Calculated properties

Q: What does rev-vdW-DF2 give for the sublimation 1/2 In2I6(s) → InI3(g) (molecular crystal, space group P21/c, 2 formula units per primitive cell, hypothetical packing copied from the Ga analogue) (remark: this method missed its lab check on differences between like compounds; the real compound may be bridged, and far less volatile; this functional's sublimation energies depend on the pseudopotentials)?
A: The static sublimation energy (no vibrations) is 116.1 kJ/mol and the sublimation enthalpy at 298 K is 111.2 kJ/mol.

Task: estimate the rev-vdW-DF2 result for the sublimation 1/2 Zn2(S2CNEt2)2(Et)2(s) → ZnC7H15NS2(g) (molecular crystal, space group P21/c, 2 formula units per primitive cell) (remark: this method missed its lab check on differences between like compounds; this functional's sublimation energies depend on the pseudopotentials).
Answer: static sublimation energy (no vibrations) 123.6 kJ/mol and sublimation enthalpy at 298 K 120.2 kJ/mol

Task: estimate the rev-vdW-DF2 result for solid Bi(iPr)3 (molecular crystal, space group Pc, 2 formula units per primitive cell) (remark: this method missed its lab check on differences between like compounds; this functional's sublimation energies depend on the pseudopotentials).
Answer: static sublimation energy (no vibrations) 82.6 kJ/mol, sublimation enthalpy at 298 K (estimated as the static energy minus 2RT) 77.6 kJ/mol, energy to separate the crystal into unrelaxed molecules 85.2 kJ/mol and energy change of a free molecule on relaxing from its shape in the crystal -2.7 kJ/mol

Q: What does PBE0-D4//rev-vdW-DF2 give for solid C4H14N2Si2 (SMILES CN(C)N1[SiH2]CC[SiH2]1) (molecular crystal, space group P21/c, 4 formula units per primitive cell) (remark: the same calculation in rev-vdW-DF2 missed its lab check on differences between like compounds)?
A: The static sublimation energy (no vibrations) is 69.3 kJ/mol, the sublimation enthalpy at 298 K is 64.6 kJ/mol and the D4 dispersion part of the static sublimation energy is 74.3 kJ/mol.

Q: What does rev-vdW-DF2 give for the sublimation 1/2 Ti2(C6H15NSi)2(NMe2)4(s) → TiC10H27N3Si(g) (C6H15NSi has SMILES CC(C)(C)[Si](C)(C)[N-2]) (molecular crystal, space group P21/c, 2 formula units per primitive cell) (remark: this method missed its lab check on differences between like compounds; this functional's sublimation energies depend on the pseudopotentials)?
A: The static sublimation energy (no vibrations) is 289.9 kJ/mol and the sublimation enthalpy at 298 K is 285.9 kJ/mol.

Q: What does rev-vdW-DF2 give for solid Sn(C5H8NS2)(Me)2Cl (C5H8NS2 has SMILES S=C([S-])N1CCCC1) (crystalline molecular solid, P-1 symmetry, primitive-cell Z = 2) (remark: this method missed its lab check on differences between like compounds; this functional's sublimation energies depend on the pseudopotentials)?
A: The static sublimation energy (no vibrations) is 127.9 kJ/mol, the sublimation enthalpy at 298 K is 122.8 kJ/mol, the energy to separate the crystal into unrelaxed molecules is 138.3 kJ/mol and the energy change of a free molecule on relaxing from its shape in the crystal is -10.4 kJ/mol.

Q: What does r2SCAN+rVV10//rev-vdW-DF2 give for solid Cu(C5H2F7N2)2 (C5H2F7N2 has SMILES N=C(C(F)=C([NH-])C(F)(F)F)C(F)(F)F) (crystalline molecular solid, P21/c symmetry, primitive-cell Z = 4) (remark: the same calculation in rev-vdW-DF2 missed its lab check on differences between like compounds)?
A: The static sublimation energy (no vibrations) is 146.2 kJ/mol and the sublimation enthalpy at 298 K (estimated as the static energy minus 2RT) is 141.2 kJ/mol.

Task: estimate the PBE0-D4//rev-vdW-DF2 result for solid Ga2(C4H10N2O2)(Me)4 (C4H10N2O2 has SMILES CN([O-])CCN(C)[O-]) (molecular crystal, space group Pbcn, 4 formula units per primitive cell) (remark: the same calculation in rev-vdW-DF2 missed its lab check on differences between like compounds).
Answer: static sublimation energy (no vibrations) 104.4 kJ/mol, sublimation enthalpy at 298 K (estimated as the static energy minus 2RT) 99.4 kJ/mol and D4 dispersion part of the static sublimation energy 96.6 kJ/mol

Q: What does r2SCAN-D4//rev-vdW-DF2 give for solid C2H8ClNOSi (SMILES C[N+]1(C)O[SiH2-]1Cl) (molecular crystal, space group P-1, 2 formula units per primitive cell) (remark: the same calculation in rev-vdW-DF2 missed its lab check on differences between like compounds; the molecule's bonding changes as it leaves the crystal)?
A: The static sublimation energy (no vibrations) is 63.4 kJ/mol, the sublimation enthalpy at 298 K is 57.8 kJ/mol and the D4 dispersion part of the static sublimation energy is 31.0 kJ/mol.

Q: What does PBE0-D4//rev-vdW-DF2 give for solid In(C7H14NOS)3 (C7H14NOS has SMILES CC(C)N(C(=O)[S-])C(C)C) (crystalline molecular solid, P-1 symmetry, primitive-cell Z = 2) (remark: the same calculation in rev-vdW-DF2 missed its lab check on differences between like compounds)?
A: The static sublimation energy (no vibrations) is 165.2 kJ/mol, the sublimation enthalpy at 298 K is 161.8 kJ/mol and the D4 dispersion part of the static sublimation energy is 182.2 kJ/mol.

Q: What does PBE0-D4//rev-vdW-DF2 give for solid Mo(C11H19N2)O2Cl (C11H19N2 has SMILES CC(C)(C)c1cc(C(C)(C)C)[n-]n1) (molecular crystal, space group Cc, 4 formula units per primitive cell) (remark: the same calculation in rev-vdW-DF2 missed its lab check on differences between like compounds)?
A: The static sublimation energy (no vibrations) is 102.8 kJ/mol, the sublimation enthalpy at 298 K (estimated as the static energy minus 2RT) is 97.8 kJ/mol and the D4 dispersion part of the static sublimation energy is 108.0 kJ/mol.

Q: What does PBE0-D4//rev-vdW-DF2 give for solid La(C11H17)3 (C11H17 has SMILES CCc1c(C)c(C)[c-](C)c1C) (crystalline molecular solid, P-1 symmetry, primitive-cell Z = 2) (remark: the same calculation in rev-vdW-DF2 missed its lab check on differences between like compounds)?
A: The static sublimation energy (no vibrations) is 137.8 kJ/mol, the sublimation enthalpy at 298 K (estimated as the static energy minus 2RT) is 132.9 kJ/mol and the D4 dispersion part of the static sublimation energy is 166.7 kJ/mol.

Task: estimate the PBE0-D4//rev-vdW-DF2 result for solid Si2H6O (SMILES [SiH3]O[SiH3]) (molecular crystal, P212121, Z = 4 (primitive cell)) (remark: the same calculation in rev-vdW-DF2 missed its lab check on differences between like compounds).
Answer: static sublimation energy (no vibrations) 47.5 kJ/mol, sublimation enthalpy at 298 K 41.6 kJ/mol and D4 dispersion part of the static sublimation energy 46.3 kJ/mol

Q: What does r2SCAN-D4//rev-vdW-DF2 give for solid Zr(C17H33N2Si2)(Me) (C17H33N2Si2 has SMILES CC(C)(C)[N-][Si](C)(C)c1ccc[c-]1[Si](C)(C)[N-]C(C)(C)C) (crystalline molecular solid, P21/c symmetry, primitive-cell Z = 4) (remark: the same calculation in rev-vdW-DF2 missed its lab check on differences between like compounds)?
A: The static sublimation energy (no vibrations) is 107.7 kJ/mol, the sublimation enthalpy at 298 K (estimated as the static energy minus 2RT) is 102.8 kJ/mol and the D4 dispersion part of the static sublimation energy is 79.0 kJ/mol.

Q: What does r2SCAN+rVV10//rev-vdW-DF2 give for the sublimation of BeCl2 (chain structure, space group Ibam, 2 formula units per primitive cell) (remark: the same calculation in rev-vdW-DF2 missed its lab check on differences between like compounds)?
A: The static sublimation energy (no vibrations) is 135.3 kJ/mol and the sublimation enthalpy at 298 K is 132.2 kJ/mol.

Q: What does PBE0-D4//rev-vdW-DF2 give for solid Mg(C5H5)2 (molecular crystal, space group P21/c, 2 formula units per primitive cell, hypothetical packing copied from the Fe analogue) (remark: the same calculation in rev-vdW-DF2 missed its lab check on differences between like compounds)?
A: The static sublimation energy (no vibrations) is 72.1 kJ/mol, the sublimation enthalpy at 298 K is 65.8 kJ/mol and the D4 dispersion part of the static sublimation energy is 71.8 kJ/mol.